Calculated properties

Task: estimate the r2SCAN result for tetragonal Na2V2As2O [I4/mmm].
Answer: volume 17.2 Å3/atom

Q: What does r2SCAN give for monoclinic Ca7NbSi2N9 [P21/m]?
A: The magnetic moment is 0.00 μB per atom.

Task: estimate the r2SCAN result for RbAg2F5 [Cmmm].
Answer: maximum local magnetic moment 0.39 Bohr magnetons, saturation magnetisation μ_0M_s 0.00 T and energy advantage of parallel spin alignment over the best alternative arrangement -48 meV per magnetic atom

Task: estimate the r2SCAN+U+rVV10 result for rhombohedral LiTi2Cl6 [R3].
Answer: decomposition energy (negative if stable) 27 meV atom⁻¹

Q: What does r2SCAN give for orthorhombic CaScO3 [Pnma]?
A: The maximum local magnetic moment is 0.40 Bohr magnetons, the saturation magnetisation μ_0M_s is 0.00 T and the energy advantage of parallel spin alignment over the best alternative arrangement is -1 meV per magnetic atom.

In experiments on RbTiCl3 (phase not stated), the formation enthalpy is -246.6 kcal/mol.
Task: estimate the PBE result for hexagonal RbTiCl3 [P-6m2].
Answer: formation energy per atom -1.72 eV per atom

Task: estimate the r2SCAN result for orthorhombic RbCuF4 [Cmcm].
Answer: magnetic moment 0.00 μB per atom

Task: estimate the r2SCAN+U result for RbCoBr3 [Pm-3m].
Answer: theoretical minimum direct energy gap 2.33 eV